First-principles data

[PBEsol] HfAl(11-20) [P-6m2], 9.2-Å-thick slab: density of states within about 0.2 eV of the Fermi energy = 0.693 states/eV per atom
[PBEsol] β-AuSe [C2/m]: density of states within about 0.2 eV of the Fermi energy = 0.167 states/eV per atom, avg. Fermi velocity v_F = 5.196 10⁵ m/s
[optB88-vdW] HfVS4 [P2/m], 2D slab, 1 monolayer: density of states within about 0.2 eV of the Fermi energy = 0.473 states/eV per atom, DOS spin polarization near E_F = 89.03 %, largest single-site spin moment (m_max) = 1.044 μ_B
[PBEsol] YGaPb(10-10) [P-62m], 6.6-Å-thick slab (remark: doubtful): density of states within about 0.2 eV of the Fermi energy = 0.622 states/eV per atom
[revPBE] Ta3Ti(010) [Cmmm], 9.3-Å-thick slab: density of states within about 0.2 eV of the Fermi energy = 1.769 states/eV per atom
[RPBE] CoPdNi [P3m1]: density of states within about 0.2 eV of the Fermi energy = 1.188 states/eV per atom, avg. Fermi velocity v_F = 3.059 10⁵ m/s, DOS spin polarization near E_F = -72.72 %, largest single-site spin moment (m_max) = 1.849 μ_B
[PBEsol] CoPtCu [P3m1]: density of states within about 0.2 eV of the Fermi energy = 0.901 states/eV per atom, avg. Fermi velocity v_F = 3.762 10⁵ m/s, DOS spin polarization near E_F = -62.51 %, largest single-site spin moment (m_max) = 1.832 μ_B
[WC] β-NiMn: density of states within about 0.2 eV of the Fermi energy = 0.752 states/eV per atom, DOS spin polarization near E_F = -65.27 %, largest single-site spin moment (m_max) = 3.423 μ_B
[PBE] Hf2TiCN2(001) [I4/mmm], 20.6-Å-thick slab: density of states within about 0.2 eV of the Fermi energy = 0.281 states/eV per atom
[r²SCAN] AgCuAl(100) [Imm2], 4.5-Å-thick slab (remark: doubtful): density of states within about 0.2 eV of the Fermi energy = 0.378 states/eV per atom
[r²SCAN] PdAu [P4/nmm] (remark: doubtful): density of states within about 0.2 eV of the Fermi energy = 0.741 states/eV per atom
[PBEsol] Ge2SiC [P3m1], (11-20) surface, 3.5 Å film: density of states within about 0.2 eV of the Fermi energy = 0.121 states/eV per atom
[LDA] TiSnSe [P3m1]: density of states within about 0.2 eV of the Fermi energy = 0.603 states/eV per atom, avg. Fermi velocity v_F = 4.034 10⁵ m/s
[PBE] TiTaAl4(100) [P2/m], 12.1-Å-thick slab: density of states within about 0.2 eV of the Fermi energy = 0.457 states/eV per atom
[vdW-DF-C09] NiAs-type PtSb(10-10) [P63/mmc], 14.6-Å-thick slab (remark: doubtful): density of states within about 0.2 eV of the Fermi energy = 0.492 states/eV per atom
[PBEsol] B2 MgAu(110), 18.7-Å-thick slab: density of states within about 0.2 eV of the Fermi energy = 0.329 states/eV per atom
[PBEsol] Ag(111) [Fm-3m], 9.4-Å-thick slab: density of states within about 0.2 eV of the Fermi energy = 0.293 states/eV per atom
[PBEsol] Heusler TiRu2Al [Fm-3m], (110) surface, 8.5 Å film: density of states within about 0.2 eV of the Fermi energy = 0.698 states/eV per atom
[PBEsol] CoNiAl2(110) [P4/mmm], 6.0-Å-thick slab: density of states within about 0.2 eV of the Fermi energy = 0.668 states/eV per atom
[PW91] W3Mo2(001) [C2/m], 14.9-Å-thick slab: density of states within about 0.2 eV of the Fermi energy = 0.690 states/eV per atom
[PBE] Ta2NbN3(010) [Ima2], 13.4-Å-thick slab: density of states within about 0.2 eV of the Fermi energy = 0.354 states/eV per atom
[PBE] PdAg2ZnAl4(010) [Amm2], 4.5-Å-thick slab: density of states within about 0.2 eV of the Fermi energy = 0.503 states/eV per atom
[PBE] MnAlGe, (001)-oriented slab, thickness: approx. 12 Å: density of states within about 0.2 eV of the Fermi energy = 0.474 states/eV per atom, DOS spin polarization near E_F = 1.45 %, largest single-site spin moment (m_max) = 2.035 μ_B
[PBEsol] L12 Fe3Ge(111), 6.2-Å-thick slab (remark: doubtful): density of states within about 0.2 eV of the Fermi energy = 0.653 states/eV per atom, DOS spin polarization near E_F = -23.70 %
[WC] W2Ta(10-10) [P-3m1], 11.8-Å-thick slab: density of states within about 0.2 eV of the Fermi energy = 0.678 states/eV per atom
[PBE] MnSi2 [I4/mcm]: density of states within about 0.2 eV of the Fermi energy = 0.621 states/eV per atom
[rVV10] rock-salt TiN [Fm-3m], (110) surface, 10.5 Å film: density of states within about 0.2 eV of the Fermi energy = 0.492 states/eV per atom
[LDA] HfZrTiN3 [Imm2]: density of states within about 0.2 eV of the Fermi energy = 0.386 states/eV per atom
[r²SCAN] In [Im-3m], (001) surface, 17.1 Å film: density of states within about 0.2 eV of the Fermi energy = 0.453 states/eV per atom
[r²SCAN] CoNiCu(010) [Imm2], 3.6-Å-thick slab: density of states within about 0.2 eV of the Fermi energy = 0.659 states/eV per atom, DOS spin polarization near E_F = -56.90 %, largest single-site spin moment (m_max) = 2.043 μ_B
[LDA] CuO(101) [P42/mmc], 10.2-Å-thick slab: density of states within about 0.2 eV of the Fermi energy = 0.630 states/eV per atom
[r²SCAN] LaNi2As2 [I4/mmm]: density of states within about 0.2 eV of the Fermi energy = 0.461 states/eV per atom